Simulation summary

| Crystal | System | Theory | Remark | Energy threshold for recoil-induced ejection (E$_{thr}$) [eV] | Threshold recoil energy normalized to the frozen-atom removal energy |
|---|---|---|---|---|---|
| Si$_{0.5}$Ge$_{0.5}$(100)(2×1) with one H at each end of every dimer, after taking up 3.3 × 10¹⁴ HF/cm² | recoil ejection of GeH2 from the surface, 1.22 nm² cell, 0 K, initial velocity along the outward normal given to the whole GeH$_{2}$ unit, which is anchored by 2 Ge-Si bonds and whose Ge sits 3.16 Å below the top atom | r²SCAN molecular dynamics | not checked against measurements | 6.20 | 1.35 |
| clean Al(111) surface | recoil ejection of Al from the surface, kick 50° from the outward normal at a random open azimuth to the Al atom, which has 9 Al-Al bonds to the surface and is outermost, 0.83 nm² cell at 0 K | r²SCAN molecular dynamics | this method missed its lab check on differences between elements' cohesive energies; it probably has to squeeze past another atom | 6.39 | 1.52 |
| F-modified W(110) (1.2 F nm⁻² added to the bare surface) | recoil ejection of F from the surface, F knocked outward at 0° to the surface normal, no atom higher, 2 F-W bonds to the substrate, 0.85 nm² supercell at 0 K | r²SCAN molecular dynamics | this method missed its lab check on differences between elements' cohesive energies; the fragment may still share charge with the slab where its flight was stopped | 5.16 | 1.01 |
| initially bare Si(100), with buckled dimers (p(2×2)), then modified (added F: 16.9 per nm²) | recoil ejection of SiF3 from the surface, kick along the outward normal to the group SiF3 as a whole, which has 1 Si-Si bond to the surface and whose Si lies 0.67 Å below the highest atom, 1.18 nm² cell at 0 K | r²SCAN molecular dynamics | this method missed its lab check on differences between elements' cohesive energies; the threshold for a recoil of one of its atoms alone could be quite different | 3.98 | 1.35 |
| α-quartz SiO2(0001) with 9.7 geminal silanols per nm², then modified (OH replaced by Cl: 0.7 per nm²) | recoil ejection of Cl from the surface, outermost Cl coordinated to 1 Si of the surface, kicked straight out along the normal, lateral cell area 1.44 nm², 0 K | r²SCAN molecular dynamics | not checked against measurements | 6.12 | 1.21 |
| bare cubic TaN(100) | recoil ejection of N from the surface, N knocked outward at 0° to the surface normal, no atom higher, 5 N-Ta bonds to the substrate, 0.77 nm² supercell at 0 K | r²SCAN molecular dynamics | not checked against measurements; r2SCAN probably overstates the slab's magnetism | 7.78 | 1.05 |
| initially bare TiN(100), then modified (N replaced by 3 Cl: 1.4 per nm²) | recoil ejection of Cl from the surface, outermost Cl coordinated to 1 Ti of the surface, kicked straight out along the normal, lateral cell area 0.71 nm², 0 K | r²SCAN molecular dynamics | not checked against measurements; the fragment may still share charge with the slab where its flight was stopped | 4.17 | 0.97 |
| monolayer of MoS2, then modified (added O: 0.7 per nm²) | recoil ejection of O from the surface, kick along the outward normal to the O atom, which has 1 O-S bond to the surface and is outermost, 1.40 nm² cell at 0 K | r²SCAN molecular dynamics | not checked against measurements | 4.12 | 1.23 |
| amorphous HfO2 with 6.7 OH per nm² | recoil ejection of OH from the surface, T = 0 K, supercell area 1.19 nm², outward normal recoil of the whole OH species, with its O atom 0.54 Å deeper than the topmost atom and 1 O–Hf bond to the surface | r²SCAN molecular dynamics | not checked against measurements; the fragment may still share charge with the slab where its flight was stopped; a learned potential made the glass; the threshold for a recoil of one of its atoms alone could be quite different | 6.56 | 1.11 |
| clean Cu(110) surface | recoil ejection of Cu from the surface, kick 25° from the outward normal at a random open azimuth to the Cu atom, which has 7 Cu-Cu bonds to the surface and is outermost, 0.72 nm² cell at 0 K | r²SCAN molecular dynamics | this method missed its lab check on differences between elements' cohesive energies | 6.43 | 1.52 |